Relaxed structures from a DFT study of these cases:
- an O vacancy with added NH near the interface of SiO2 on relaxed Si0.25Ge0.75(001)
- an O vacancy near the interface of SiO2 on relaxed Si0.25Ge0.75(001)

They can include metastable forms and reference structures, such as a clean host or a free molecule. Learned potentials proposed many of the starting structures, and made any amorphous part.

A periodic cell (Ge70H5NO71Si66, charge -2), relaxed in r2SCAN:
213
Lattice="11.2212 0 0 0 11.2212 0 0.0683 0.5976 30.4881" pbc="T T T"
O 10.569 5.574 0.096
O 11.139 0.317 0.337
O 5.382 9.301 0.444
O 3.583 11.128 0.418
Ge 6.684 1.178 0.492
Ge 1.678 7.425 0.475
Si 4.805 4.819 0.702
Si 6.689 6.385 0.711
Si 0.978 1.484 0.794
Si 10.091 10.372 0.826
Si 9.638 4.496 0.884
Si 5.892 8.375 1.706
Si 2.772 0.378 1.802
Ge 5.68 2.941 1.923
Ge 2.918 5.817 1.86
Ge 8.352 0.192 2.026
Ge 0.111 8.647 1.957
Ge 11.063 3.041 2.089
Ge 8.316 5.754 2.313
Ge 4.181 1.604 3.316
Ge 1.465 4.412 3.322
Ge 4.31 7.27 3.273
Ge 7.053 9.825 3.315
Ge 1.595 10.033 3.306
Ge 9.87 7.274 3.415
Ge 9.723 1.603 3.509
Ge 7.021 4.198 3.585
Ge 0.05 0.143 4.74
Ge 5.597 0.093 4.686
Si 2.837 3.01 4.744
Si 2.926 8.629 4.738
Ge 0.041 5.79 4.773
Ge 5.577 5.754 4.784
Si 8.486 8.618 4.816
Si 8.45 2.946 4.983
Ge 1.448 1.604 6.128
Ge 1.484 7.231 6.121
Ge 7.071 7.176 6.137
Ge 7.007 1.497 6.189
Si 4.183 4.369 6.162
Si 9.871 4.388 6.2
Si 4.24 9.98 6.152
Si 9.865 9.987 6.163
Ge 2.856 0.167 7.544
Ge 5.644 8.602 7.538
Ge 0.042 2.992 7.569
Ge 5.597 2.974 7.551
Ge 2.832 5.776 7.559
Ge 8.467 5.774 7.574
Ge 0.037 8.605 7.558
Ge 8.476 11.352 7.579
Ge 4.213 1.592 9.011
Ge 9.854 1.584 8.994
Ge 7.06 4.346 8.986
Ge 1.45 4.369 9.008
Ge 4.234 7.2 8.972
Ge 9.836 7.207 9.003
Ge 1.462 9.985 9.001
Ge 7.063 9.96 8.999
Si 2.854 3.005 10.409
Si 8.483 2.982 10.381
Ge 11.218 5.749 10.398
Ge 5.622 5.767 10.383
Si 2.867 8.591 10.384
Si 8.444 8.599 10.399
Ge 0.038 11.39 10.423
Ge 5.651 11.392 10.399
Ge 1.451 7.168 11.748
Si 4.249 9.972 11.744
Si 9.816 9.975 11.748
Ge 1.472 1.623 11.818
Ge 7.094 1.616 11.786
Si 9.835 4.338 11.784
Si 4.226 4.381 11.776
Ge 7.041 7.196 11.783
Ge 11.186 8.549 13.094
Ge 0.044 3.037 13.245
Ge 5.677 3.064 13.165
Ge 2.812 5.727 13.195
Ge 8.433 5.726 13.151
Ge 5.595 8.603 13.194
Ge 2.934 11.394 13.154
Ge 8.493 11.388 13.189
Ge 1.399 9.971 14.42
Ge 4.33 1.646 14.584
Ge 9.836 7.101 14.568
Ge 4.126 7.206 14.608
Ge 7.111 9.941 14.597
Ge 9.844 1.626 14.654
Ge 6.997 4.487 14.699
Ge 1.513 4.33 14.772
Si 2.669 8.614 15.93
Si 8.453 3.071 16.021
Si 8.513 8.532 15.956
Ge 0.115 11.376 15.951
Ge 5.769 11.412 15.987
Si 3.046 2.984 16.123
Ge 11.252 5.808 16.127
Ge 5.574 5.99 16.1
Ge 3.767 10.43 17.008
Si 2.082 0.98 17.052
Si 10.327 9.535 17.096
Si 0.836 7.813 17.266
Si 7.166 1.637 17.354
Si 7.074 7.354 17.453
Ge 9.952 4.22 17.55
Si 4.388 4.724 17.784
H 11.034 3.149 17.852
O 8.341 0.952 18.332
N 7.618 6.092 18.322
O 2.779 4.76 18.364
O 6.526 8.612 18.442
H 3.971 10.101 18.487
Si 5.549 2.845 18.6
O 9.888 10.009 18.622
O 1.86 0.907 18.715
H 4.821 5.797 18.761
O 1.042 7.591 18.909
O 4.294 1.852 19.014
Si 8.834 5.541 19.238
Si 8.986 11.119 19.374
Si 2.877 1.631 19.743
Si 2.181 4.516 19.835
O 9.885 6.698 19.799
O 0.712 5.161 19.931
Si 6.677 9.16 19.946
O 6.365 3.08 20.003
Si 0.252 6.71 20.022
O 7.737 10.375 20.095
O 2.093 2.958 20.205
O 9.972 0.633 20.47
O 5.235 9.696 20.519
O 8.287 4.796 20.616
Si 6.839 4.218 21.026
O 3.047 5.139 21.041
O 7.152 8.004 21.014
O 3.228 0.831 21.097
O 5.675 5.336 21.136
O 4.063 7.48 21.281
O 0.634 7.275 21.502
Si 4.283 5.925 21.655
Si 4.458 8.972 21.746
Si 10.575 11.474 21.928
O 3.137 9.757 22.247
O 10.062 9.964 22.178
O 0.967 11.436 22.185
Si 2.58 11.286 22.339
O 6.987 3.467 22.456
Si 6.951 7.986 22.614
O 9.935 1.245 23.037
O 5.568 8.795 22.951
Si 0.518 6.969 23.072
O 6.886 6.481 23.197
O 4.203 5.761 23.278
O 11.032 5.545 23.376
O 8.18 8.641 23.395
Si 9.677 9.164 23.509
O 3.134 0.646 23.76
O 1.953 7.014 23.8
O 10.797 8.058 23.798
Si 6.631 3.042 23.951
O 5.246 2.22 24.073
O 9.9 3.477 24.339
Si 9.381 1.97 24.362
Si 3.229 6.287 24.447
O 7.771 2.007 24.455
Si 10.162 5.021 24.626
Si 7.191 5.92 24.679
Si 4.104 1.371 24.832
O 6.589 4.417 24.841
O 9.632 10.124 24.781
O 8.794 5.847 24.85
O 2.804 5.016 25.344
O 3.977 7.364 25.398
O 9.914 1.257 25.724
O 3.202 2.427 25.658
O 6.565 6.979 25.755
O 4.759 11.565 25.927
O 11.003 5.16 25.998
Si 10.251 10.924 25.994
O 0.64 10.728 26.108
Si 3.228 3.863 26.376
Si 5.202 7.577 26.428
O 5.226 9.145 26.866
O 4.662 4.165 27.059
Si 4.524 10.577 27.2
O 9.599 10.325 27.356
O 2.919 10.423 27.384
Si 1.436 11.011 27.495
O 2.192 3.828 27.594
Si 10.746 5.083 27.58
O 1.32 1.368 27.782
O 4.979 6.698 27.775
O 9.241 5.589 27.931
O 10.947 3.559 28.139
Si 5.236 5.151 28.197
O 6.806 4.769 28.315
O 0.595 6.092 28.276
Si 1.181 2.858 28.366
O 5.061 11.169 28.633
Si 10.309 9.758 28.692
O 0.65 10.229 28.678
O 10.35 8.157 28.847
Si 8.078 5.441 29.042
Si 0.186 7.086 29.494
O 4.526 4.947 29.637
H 7.436 2.319 29.73
O 7.544 6.842 29.712
O 1.574 2.828 29.926
O 9.497 10.382 29.935
O 8.672 4.484 30.229
Si 5.112 11.344 30.272
H 2.748 9.04 30.419

A periodic cell (Ge70H5NO71Si66, charge -1, net moment 1 μB), relaxed in r2SCAN:
213
Lattice="11.2212 0 0 0 11.2212 0 0.0683 0.5976 30.4881" pbc="T T T"
O 10.558 5.576 0.114
O 11.122 0.309 0.347
O 3.574 11.126 0.423
Ge 6.675 1.176 0.498
Ge 1.669 7.421 0.481
O 5.372 9.3 0.453
Si 4.794 4.818 0.704
Si 6.679 6.381 0.714
Si 0.961 1.476 0.798
Si 10.074 10.361 0.826
Si 9.626 4.492 0.891
Si 5.88 8.37 1.71
Si 2.759 0.373 1.804
Ge 5.666 2.937 1.924
Ge 2.906 5.812 1.864
Ge 8.339 0.185 2.028
Ge 0.097 8.64 1.959
Ge 11.05 3.034 2.095
Ge 8.301 5.748 2.32
Ge 4.166 1.601 3.317
Ge 1.452 4.406 3.323
Ge 4.295 7.264 3.276
Ge 7.039 9.82 3.318
Ge 1.58 10.027 3.307
Ge 9.855 7.269 3.416
Ge 9.708 1.597 3.51
Ge 7.004 4.193 3.588
Ge 0.034 0.137 4.739
Si 2.822 3.005 4.745
Si 2.911 8.623 4.738
Ge 5.58 11.309 4.684
Ge 5.561 5.749 4.787
Ge 0.026 5.784 4.771
Si 8.472 8.613 4.817
Si 8.434 2.94 4.982
Ge 1.431 1.598 6.126
Ge 1.467 7.226 6.118
Ge 7.055 7.172 6.137
Ge 6.991 1.491 6.186
Si 4.167 4.363 6.164
Si 9.855 4.383 6.198
Si 4.224 9.975 6.151
Si 9.85 9.982 6.163
Ge 2.839 0.161 7.54
Ge 5.582 2.967 7.548
Ge 5.629 8.598 7.536
Ge 0.024 2.985 7.565
Ge 2.812 5.771 7.556
Ge 8.451 5.769 7.571
Ge 0.021 8.599 7.555
Ge 8.458 11.347 7.576
Ge 4.196 1.585 9.005
Ge 9.834 1.58 8.989
Ge 7.043 4.342 8.982
Ge 1.429 4.365 9.002
Ge 4.218 7.194 8.964
Ge 9.817 7.203 8.998
Ge 1.445 9.98 8.995
Ge 7.047 9.957 8.997
Si 2.838 3.002 10.397
Si 8.462 2.976 10.376
Ge 11.196 5.744 10.393
Ge 5.607 5.766 10.379
Si 2.85 8.583 10.372
Si 8.426 8.594 10.396
Ge 5.633 11.388 10.396
Ge 11.236 11.381 10.414
Ge 1.433 7.163 11.734
Si 4.235 9.956 11.731
Si 9.796 9.97 11.745
Ge 1.454 1.62 11.798
Ge 7.075 1.612 11.785
Si 9.804 4.339 11.777
Si 4.211 4.373 11.764
Ge 7.022 7.195 11.783
Ge 11.171 8.542 13.082
Ge 2.903 11.375 13.121
Ge 11.232 3.02 13.22
Ge 5.665 3.074 13.165
Ge 2.806 5.727 13.175
Ge 8.407 5.726 13.155
Ge 5.578 8.601 13.199
Ge 8.47 11.38 13.186
Ge 1.382 9.966 14.406
Ge 4.339 1.599 14.544
Ge 9.819 1.623 14.644
Ge 9.825 7.101 14.556
Ge 4.096 7.204 14.604
Ge 7.087 9.945 14.609
Ge 1.444 4.376 14.729
Ge 6.983 4.484 14.714
Si 2.8 2.768 15.939
Si 8.511 8.536 15.942
Si 2.646 8.609 15.916
Ge 0.067 11.349 15.929
Si 8.45 3.07 16.023
Ge 5.754 11.415 16.021
Ge 11.219 5.821 16.145
Ge 5.585 6.037 16.082
Ge 3.768 10.385 17.023
Si 2.02 0.85 17.09
Si 10.297 9.533 17.093
Si 0.814 7.843 17.256
Si 7.172 1.653 17.373
Si 7.115 7.352 17.439
Ge 9.958 4.196 17.551
H 11.048 3.129 17.829
Si 4.665 4.982 18.025
O 8.333 0.956 18.347
O 3.012 4.826 18.326
N 7.618 6.052 18.291
O 6.567 8.595 18.435
H 3.964 10.055 18.502
O 9.881 10.017 18.618
O 1.858 0.867 18.747
Si 5.593 2.872 18.656
O 4.267 1.925 18.909
O 1.017 7.684 18.903
H 5.025 6.049 18.984
Si 8.835 5.513 19.229
Si 8.988 11.123 19.389
Si 2.887 1.666 19.709
Si 2.268 4.572 19.746
O 0.802 5.219 19.747
O 9.898 6.662 19.778
Si 6.693 9.143 19.945
Si 0.269 6.729 19.984
O 2.099 3.015 20.072
O 6.356 3.008 20.096
O 7.746 10.364 20.104
O 9.975 0.645 20.471
O 5.238 9.673 20.48
O 8.283 4.765 20.597
O 3.083 5.163 20.997
O 7.15 7.984 21.013
O 3.269 0.927 21.087
Si 6.863 4.177 21.084
O 5.691 5.288 21.188
O 4.106 7.473 21.35
O 0.655 7.221 21.48
Si 4.306 5.908 21.699
Si 4.481 8.993 21.747
Si 10.601 11.497 21.928
O 1.001 11.497 22.142
O 3.158 9.807 22.189
O 10.124 9.974 22.172
Si 2.613 11.34 22.311
O 7.064 3.461 22.513
Si 6.962 8.008 22.62
O 5.604 8.868 22.942
O 9.945 1.25 23.041
Si 0.543 6.95 23.061
O 6.85 6.516 23.227
O 4.183 5.689 23.302
O 11.069 5.526 23.38
O 8.219 8.647 23.359
Si 9.716 9.167 23.494
O 3.165 0.671 23.739
O 1.982 7.023 23.78
O 10.822 8.046 23.769
Si 6.667 3.044 24.006
O 5.276 2.231 24.1
Si 9.408 1.966 24.383
O 9.915 3.477 24.351
O 7.797 2.001 24.512
Si 3.234 6.283 24.465
Si 10.179 5.022 24.628
Si 7.207 5.939 24.697
Si 4.114 1.39 24.839
O 8.813 5.864 24.811
O 9.664 10.114 24.773
O 6.614 4.432 24.871
O 2.776 5.048 25.39
O 4.021 7.367 25.372
O 3.196 2.453 25.636
O 9.961 1.243 25.728
O 6.601 6.993 25.787
O 4.74 11.577 25.94
O 11.001 5.172 26.008
Si 10.276 10.905 25.997
O 0.662 10.697 26.12
Si 3.218 3.871 26.389
Si 5.221 7.585 26.434
O 5.235 9.153 26.866
O 4.657 4.168 27.061
Si 4.526 10.579 27.212
O 9.607 10.31 27.351
O 2.926 10.406 27.414
Si 1.442 10.994 27.513
O 2.192 3.812 27.611
Si 10.74 5.074 27.588
O 1.322 1.353 27.787
O 4.973 6.701 27.773
O 9.234 5.581 27.935
O 10.939 3.543 28.13
Si 5.229 5.154 28.199
O 6.797 4.769 28.322
O 0.59 6.072 28.297
Si 1.171 2.843 28.369
O 5.068 11.174 28.641
Si 10.305 9.747 28.695
O 0.646 10.219 28.695
O 10.346 8.146 28.851
Si 8.07 5.438 29.047
Si 0.178 7.077 29.504
O 4.515 4.953 29.638
H 7.43 2.32 29.74
O 7.537 6.839 29.719
O 1.553 2.818 29.932
O 9.486 10.371 29.934
O 8.665 4.481 30.235
Si 5.105 11.344 30.279
H 2.742 9.039 30.437

A periodic cell (Ge70H5NO71Si66, charge -2), relaxed in r2SCAN:
213
Lattice="11.2212 0 0 0 11.2212 0 0.0683 0.5976 30.4881" pbc="T T T"
O 10.547 5.556 0.076
O 11.103 0.321 0.318
O 3.559 11.112 0.406
Ge 6.666 1.152 0.515
Ge 1.658 7.412 0.499
O 5.354 9.274 0.456
Si 4.801 4.804 0.714
Si 6.678 6.362 0.69
Si 0.953 1.469 0.8
Si 10.069 10.364 0.825
Si 9.632 4.476 0.885
Si 5.895 8.337 1.701
Si 2.746 0.363 1.791
Ge 5.66 2.924 1.921
Ge 2.905 5.793 1.861
Ge 8.336 0.167 2.036
Ge 0.089 8.648 1.955
Ge 11.047 3.024 2.099
Ge 8.295 5.734 2.302
Ge 4.146 1.595 3.307
Ge 1.447 4.394 3.329
Ge 4.304 7.245 3.267
Ge 7.033 9.792 3.314
Ge 1.584 10.022 3.301
Ge 9.846 7.264 3.408
Ge 9.704 1.586 3.515
Ge 6.999 4.178 3.579
Ge 0.036 0.13 4.74
Si 2.82 3.003 4.742
Si 2.92 8.614 4.729
Ge 5.584 11.311 4.658
Ge 5.565 5.736 4.784
Ge 0.03 5.781 4.759
Si 8.466 8.604 4.816
Si 8.431 2.934 4.983
Ge 1.435 1.593 6.127
Ge 1.469 7.226 6.103
Ge 7.057 7.157 6.141
Si 4.238 9.971 6.137
Ge 6.986 1.478 6.18
Si 4.166 4.357 6.161
Si 9.864 4.373 6.191
Si 9.845 9.975 6.155
Ge 5.583 2.96 7.547
Ge 2.825 5.783 7.539
Ge 0.022 8.593 7.549
Ge 5.646 8.605 7.517
Ge 2.849 11.367 7.535
Ge 0.034 2.991 7.558
Ge 8.463 5.756 7.573
Ge 8.469 11.351 7.561
Ge 4.198 1.579 9.007
Ge 9.841 1.578 8.981
Ge 7.052 4.329 8.983
Ge 1.443 4.374 8.992
Ge 4.232 7.205 8.956
Ge 9.824 7.2 9.004
Ge 1.453 9.968 8.994
Ge 7.057 9.961 8.985
Si 2.847 3.006 10.392
Si 8.476 2.971 10.379
Ge 5.619 5.76 10.364
Ge 11.216 5.754 10.395
Si 2.869 8.594 10.38
Si 8.435 8.6 10.389
Ge 0.037 11.386 10.399
Ge 5.644 11.389 10.397
Ge 1.46 7.169 11.742
Si 4.238 9.978 11.748
Si 9.823 9.971 11.728
Ge 1.465 1.622 11.791
Ge 7.084 1.606 11.797
Si 9.818 4.347 11.768
Si 4.224 4.371 11.759
Ge 7.032 7.193 11.761
Ge 8.426 5.738 13.143
Ge 11.194 8.559 13.081
Ge 2.92 11.412 13.136
Ge 0.03 3.032 13.203
Ge 5.67 3.079 13.165
Ge 2.833 5.725 13.183
Ge 5.595 8.591 13.179
Ge 8.503 11.376 13.181
Ge 1.395 9.986 14.415
Ge 4.356 1.619 14.581
Ge 9.856 1.629 14.632
Ge 9.854 7.099 14.552
Ge 4.129 7.212 14.608
Ge 7.11 9.918 14.588
Ge 1.468 4.355 14.719
Ge 6.995 4.49 14.702
Si 8.552 8.518 15.947
Si 2.661 8.614 15.912
Si 2.913 2.898 16.045
Si 8.436 3.052 15.978
Ge 0.089 11.371 15.966
Ge 5.791 11.384 15.998
Ge 0.043 5.846 16.129
Ge 5.571 5.99 16.121
Ge 3.787 10.39 17.015
Si 2.062 0.883 17.119
Si 10.333 9.522 17.118
Si 7.253 1.569 17.333
Si 0.839 7.857 17.258
Si 4.304 4.331 17.366
Si 7.051 7.461 17.439
Ge 9.899 4.26 17.473
H 10.906 3.227 18.014
O 8.475 0.964 18.306
O 6.499 8.69 18.45
Si 5.588 2.691 18.511
O 3.352 5.116 18.518
H 3.966 10.038 18.492
N 7.521 6.285 18.607
O 9.908 9.96 18.667
O 1.89 0.839 18.792
O 1.052 7.722 18.917
O 4.409 1.627 18.966
Si 8.879 5.507 19.258
H 6.781 6.297 19.308
Si 9.054 11.13 19.378
Si 2.978 1.605 19.709
O 0.945 5.231 19.685
Si 2.441 4.648 19.767
O 9.976 6.595 19.812
O 2.345 3.066 19.89
O 6.258 3.167 19.923
Si 0.356 6.714 19.97
Si 6.683 9.254 19.953
O 7.752 10.454 20.088
O 10.028 0.651 20.471
O 5.244 9.772 20.532
O 8.248 4.755 20.589
Si 6.775 4.222 21.002
O 5.671 5.424 21.047
O 7.153 8.071 20.995
O 3.236 0.991 21.174
O 3.054 5.151 21.171
O 4.073 7.527 21.265
O 0.711 7.183 21.48
Si 4.304 5.987 21.702
Si 4.466 9.022 21.744
Si 10.604 11.488 21.938
O 3.147 9.822 22.208
O 10.112 9.967 22.157
O 0.99 11.483 22.2
O 6.858 3.462 22.411
Si 2.599 11.35 22.365
Si 6.968 8.029 22.606
O 5.574 8.82 22.945
O 9.933 1.249 23.032
O 6.931 6.509 23.15
Si 0.549 6.917 23.055
O 4.287 5.839 23.316
O 11.06 5.5 23.369
O 8.195 8.697 23.367
Si 9.716 9.161 23.486
O 10.801 8.013 23.727
O 3.144 0.643 23.802
O 1.978 6.994 23.793
Si 6.601 3.054 23.941
O 5.219 2.249 24.11
O 9.872 3.478 24.346
O 7.75 2.01 24.386
Si 9.363 1.968 24.358
Si 3.252 6.291 24.479
Si 10.172 5.016 24.63
Si 7.212 5.948 24.65
O 6.616 4.442 24.798
O 8.815 5.874 24.816
O 9.708 10.102 24.763
Si 4.104 1.374 24.884
O 2.827 4.986 25.316
O 3.96 7.369 25.446
O 9.863 1.24 25.716
O 3.185 2.414 25.701
O 6.562 7.006 25.703
O 11.012 5.16 25.993
Si 10.262 10.921 25.999
O 4.782 11.567 25.95
O 0.653 10.777 26.109
Si 3.231 3.863 26.398
Si 5.218 7.581 26.444
O 5.243 9.146 26.867
O 4.673 4.174 27.046
Si 4.531 10.571 27.224
O 9.605 10.304 27.341
O 2.923 10.414 27.369
Si 1.448 11.023 27.507
O 2.199 3.851 27.614
Si 10.749 5.075 27.582
O 1.362 1.378 27.801
O 5.035 6.687 27.777
O 9.236 5.562 27.908
O 10.954 3.544 28.114
Si 5.258 5.134 28.209
O 6.82 4.725 28.302
O 0.593 6.084 28.273
Si 1.191 2.866 28.385
O 5.06 11.155 28.648
Si 10.309 9.747 28.693
O 0.647 10.232 28.668
O 10.355 8.146 28.827
Si 8.085 5.407 29.039
Si 0.184 7.078 29.501
O 4.531 4.935 29.633
H 7.415 2.28 29.743
O 7.543 6.808 29.689
O 1.557 2.843 29.944
O 9.488 10.37 29.924
O 8.685 4.45 30.217
Si 5.102 11.324 30.297
H 2.725 9.023 30.428

A periodic cell (Ge70H5NO71Si66), relaxed in r2SCAN:
213
Lattice="11.2212 0 0 0 11.2212 0 0.0683 0.5976 30.4881" pbc="T T T"
O 10.574 5.567 0.1
O 11.14 0.325 0.351
O 3.576 11.131 0.439
Ge 6.678 1.178 0.503
Ge 1.672 7.428 0.478
O 5.371 9.303 0.468
Si 4.797 4.819 0.708
Si 6.681 6.383 0.718
Si 0.974 1.494 0.811
Si 10.086 10.381 0.825
Si 9.636 4.497 0.887
Si 5.887 8.371 1.718
Si 2.764 0.383 1.818
Ge 5.673 2.941 1.929
Ge 2.909 5.818 1.863
Ge 8.347 0.192 2.032
Ge 0.103 8.65 1.956
Ge 11.052 3.043 2.106
Ge 8.312 5.754 2.317
Ge 4.177 1.607 3.328
Ge 1.46 4.412 3.328
Ge 4.301 7.265 3.281
Ge 7.051 9.823 3.321
Ge 1.585 10.031 3.312
Ge 9.864 7.276 3.415
Ge 9.714 1.601 3.517
Ge 7.016 4.197 3.587
Ge 0.041 0.141 4.744
Si 2.918 8.627 4.741
Ge 5.591 11.31 4.687
Si 2.831 3.011 4.752
Ge 5.571 5.75 4.788
Ge 0.033 5.79 4.773
Si 8.482 8.616 4.822
Si 8.441 2.946 4.987
Ge 1.44 1.601 6.131
Ge 1.476 7.228 6.12
Ge 7.064 7.172 6.14
Ge 7 1.492 6.187
Si 4.178 4.368 6.17
Si 9.864 4.386 6.201
Si 4.233 9.976 6.154
Si 9.86 9.984 6.168
Ge 2.849 0.162 7.542
Ge 5.592 2.965 7.549
Ge 5.637 8.598 7.538
Ge 0.033 2.988 7.569
Ge 2.823 5.778 7.56
Ge 8.461 5.769 7.575
Ge 0.032 8.6 7.556
Ge 8.467 11.349 7.578
Ge 4.207 1.584 9.007
Ge 9.845 1.578 8.992
Ge 7.054 4.335 8.982
Ge 1.441 4.367 9.003
Ge 4.227 7.2 8.973
Ge 9.832 7.202 8.999
Ge 1.456 9.978 8.997
Ge 7.056 9.957 8.997
Si 2.848 3.001 10.396
Si 8.473 2.971 10.381
Ge 11.211 5.745 10.397
Ge 5.614 5.756 10.373
Si 2.86 8.59 10.387
Si 8.438 8.594 10.392
Ge 0.027 11.378 10.415
Ge 5.642 11.385 10.399
Ge 1.445 7.162 11.747
Si 4.242 9.97 11.749
Si 9.81 9.964 11.744
Ge 1.466 1.617 11.794
Ge 7.089 1.601 11.79
Si 9.822 4.332 11.777
Si 4.219 4.37 11.766
Ge 7.034 7.184 11.765
Ge 8.426 5.728 13.143
Ge 11.183 8.545 13.093
Ge 2.91 11.393 13.146
Ge 11.245 3.013 13.217
Ge 5.668 3.061 13.161
Ge 2.815 5.717 13.186
Ge 5.594 8.583 13.177
Ge 8.488 11.367 13.19
Ge 1.39 9.973 14.416
Ge 4.351 1.608 14.571
Ge 9.844 1.611 14.639
Ge 9.841 7.083 14.559
Ge 4.114 7.208 14.595
Ge 7.095 9.912 14.585
Ge 1.451 4.348 14.728
Ge 7.003 4.473 14.69
Si 8.516 8.513 15.941
Si 2.664 8.611 15.908
Si 2.896 2.874 16.037
Si 8.447 3.039 16.004
Ge 0.09 11.36 15.96
Ge 5.767 11.367 15.992
Ge 11.245 5.814 16.149
Ge 5.536 5.963 16.093
Ge 3.783 10.374 17.03
Si 2.057 0.867 17.131
Si 10.314 9.518 17.109
Si 0.842 7.846 17.249
Si 7.224 1.553 17.331
Si 4.266 4.319 17.365
Si 7.053 7.384 17.428
Ge 9.96 4.171 17.53
H 11.013 3.113 17.91
O 8.427 0.909 18.285
H 6.93 5.311 18.283
N 7.597 6.071 18.385
Si 5.574 2.696 18.532
O 3.29 5.084 18.491
O 6.563 8.589 18.462
H 3.99 10.016 18.498
O 9.898 9.945 18.651
O 1.895 0.817 18.793
O 1.043 7.734 18.901
O 4.391 1.672 19.031
Si 8.917 5.462 19.279
Si 9.026 11.098 19.381
Si 2.937 1.619 19.741
O 0.894 5.254 19.671
O 9.937 6.66 19.706
Si 2.382 4.645 19.763
O 2.255 3.063 19.863
O 6.338 3.248 19.855
Si 0.319 6.743 19.958
Si 6.692 9.178 19.965
O 7.733 10.406 20.075
O 9.999 0.63 20.459
O 5.24 9.701 20.497
O 8.258 4.809 20.634
Si 6.77 4.271 21.015
O 7.18 8.022 21.013
O 5.627 5.419 21.051
O 3.188 1.021 21.205
O 3.016 5.135 21.154
O 4.009 7.512 21.265
O 0.632 7.193 21.473
Si 4.262 5.977 21.703
Si 4.447 8.997 21.732
Si 10.569 11.472 21.939
O 3.148 9.831 22.187
O 10.042 9.963 22.159
O 0.957 11.438 22.191
O 6.828 3.454 22.391
Si 2.567 11.34 22.381
Si 6.956 7.994 22.62
O 5.557 8.788 22.925
O 9.921 1.254 23.022
Si 0.509 6.927 23.06
O 6.909 6.474 23.159
O 4.249 5.826 23.314
O 11.016 5.514 23.376
O 8.165 8.667 23.406
Si 9.678 9.162 23.503
O 10.786 8.035 23.74
O 3.1 0.629 23.822
O 1.952 6.991 23.768
Si 6.573 3.038 23.925
O 5.189 2.232 24.084
Si 9.338 1.968 24.347
O 9.835 3.481 24.333
O 7.724 1.993 24.36
Si 3.22 6.298 24.475
Si 10.138 5.014 24.639
Si 7.181 5.926 24.665
O 6.59 4.417 24.797
O 9.68 10.115 24.771
Si 4.077 1.375 24.882
O 8.782 5.867 24.853
O 2.799 5.003 25.329
O 3.927 7.385 25.437
O 9.841 1.254 25.713
O 3.173 2.427 25.701
O 6.52 6.986 25.71
O 10.987 5.142 26.002
Si 10.241 10.937 26.001
O 4.764 11.579 25.955
O 0.632 10.794 26.119
Si 3.216 3.873 26.398
Si 5.183 7.589 26.439
O 5.219 9.154 26.872
O 4.659 4.183 27.053
Si 4.516 10.582 27.223
O 9.589 10.318 27.35
O 2.91 10.436 27.39
Si 1.431 11.038 27.514
O 2.188 3.861 27.621
Si 10.737 5.088 27.59
O 1.336 1.39 27.826
O 4.995 6.705 27.784
O 9.232 5.594 27.935
O 10.946 3.571 28.161
Si 5.238 5.155 28.204
O 6.804 4.763 28.319
O 0.583 6.112 28.267
Si 1.184 2.883 28.397
Si 10.297 9.765 28.695
O 0.638 10.237 28.679
O 5.053 11.167 28.656
O 10.335 8.166 28.869
Si 8.072 5.439 29.049
Si 0.177 7.092 29.497
O 4.524 4.951 29.642
H 7.433 2.324 29.746
O 7.533 6.838 29.721
O 9.488 10.403 29.934
O 1.573 2.859 29.958
O 8.669 4.484 30.237
Si 5.104 11.345 30.292
H 2.746 9.047 30.438
